{"formula": "gaseous SiF(OH)3", "xc": "PBE0-D3(BJ)", "permanent dipole moment [D]": 2.11, "orbital energy of the HOMO [eV]": -9.53, "calculated H-L gap [eV]": 8.94, "ZPVE [kJ mol⁻¹]": 122.2, "S° at T = 298 K [J/(mol K)]": 337, "calculated harmonic wavenumber of the strongest IR absorption band [cm^-1]": 1011}
{"formula": "anatase modification of TiO2", "case": "(001) film clamped to the lattice of SrRuO3, space group P41212, the ideal anatase cell's axes a ≤ b", "xc": "PBEsol on r2SCAN+rVV10 geometries", "remark": "not checked against measurements", "mean Born effective charge Z*aa of Ti [e]": 6.06, "mean Ti BEC along b [e]": 6.06, "average c-axis Born charge of titanium [e]": 5.86, "mean Born effective charge Z*aa of O [e]": -3.03, "mean O BEC along b [e]": -3.03, "average c-axis Born charge of oxygen [e]": -2.93}
{"formula": "reaction GeH3(NiPr2)(g) → GeH2(NiPr2)(g) + H(g)", "xc": "r2SCAN-D4//ωB97X-D3(BJ)", "remark": "not checked against measurements", "bond cleavage energy at 0 K [eV]": 3.15}
{"formula": "gas-phase dissociative ionization e⁻ + SiH3(NEt2) → SiH3⁺ + NEt2 + 2 e⁻", "xc": "r2SCAN-D4//ωB97X-D3(BJ)", "remark": "not checked against measurements", "0 K thermochemical threshold energy [eV]": 11.72}
{"formula": "gas-phase reaction BH2(iPr) → BH + C3H8", "xc": "PBE0-D3(BJ)", "remark": "not checked against measurements", "reaction enthalpy at 298 K [kJ mol⁻¹]": 370.5, "molar reaction entropy Δ_rS_m at 298 K and 1 bar [J/(mol K)]": 132}
{"formula": "C54 titanium disilicide", "case": "nitrogen interstitial (N_i), lowest-energy state along the hop path", "xc": "DFT-r2SCAN", "remark": "a rival form or path lies close; not checked against measurements", "P_min, lowest principal value of the elastic dipole tensor Pij (P > 0 for expansion) [eV]": 0.8, "middle principal value of the elastic dipole tensor Pij (positive = expands the crystal) [eV]": 7.6, "highest principal component of the elastic dipole tensor, P_max (positive for expansion of the host) [eV]": 19.0}
{"formula": "decomposition of surface-bound PF2 to surface-bound PF and fluorine adatom on Rh(211)", "xc": "rev-vdW-DF2", "remark": "this method missed its lab check", "activation energy (Ea) relative to the adsorbed reactant state [eV]": 0.39}
{"formula": "the gas-phase reaction TaF5(PH3) → TaF5 + PH3", "xc": "PBE0-D3(BJ)", "remark": "not checked against measurements", "bond strength as the dissociation enthalpy at T = 298 K [kJ mol⁻¹]": 55.9, "molar reaction entropy Δ_rS_m at 298 K and 1 bar [J/(mol K)]": 120}
{"formula": "decomposition of surface-bound SiHCl3 to surface-bound SiHCl2 and chlorine adatom on Mo(110)", "xc": "RPBE//rev-vdW-DF2", "remark": "not checked against measurements", "ΔE of reaction with adsorbates at infinite separation [eV]": -2.82}
{"formula": "amorphous 1:3:6 indium-gallium-zinc oxide", "case": "O atom (bonded to 2 In and 2 Zn; 3.69 Å from the defect) at interstitial H (charge -1; as H on metal; nearest metals Zn at 1.6 Å, Zn at 1.6 Å, In at 2.7 Å, Zn at 3.1 Å and Zn at 3.2 Å)", "xc": "DFT-r2SCAN", "remark": "not checked against measurements; a learned potential made the glass; usually not the lowest form at this charge; includes a lasting rearrangement of the glass; without the cell's charged background, about 0.2 eV higher per unit of positive charge; with the core hole its sign may differ", "O 1s BE shift (initial state only) vs. mean O BE of the defect-free film [eV]": -0.02, "initial-state O 1s core-level shift (CLS) from the same atom's binding energy in the pristine structure [eV]": 0.06}
{"formula": "dissociation of adsorbed SiH2 into adsorbed SiH and adsorbed H on the Ru/Si-terminated (110) surface of CsCl-type RuSi", "xc": "r2SCAN+rVV10//rev-vdW-DF2", "remark": "the same calculation in rev-vdW-DF2 missed its lab check", "activation energy (Ea) relative to the adsorbed reactant state [eV]": 0.43}
{"formula": "clean AlN(10-10)", "case": "reaction Sc (adatom) + Al (top layer) → Sc (top layer) + Al (adatom) (an adatom's exchange into the top layer), 1.23 nm² cell", "xc": "r2SCAN+rVV10", "remark": "not checked against measurements", "reaction energy (negative = exothermic) [eV]": -0.29, "ΔE_rxn, product at the best site found [eV]": -0.42}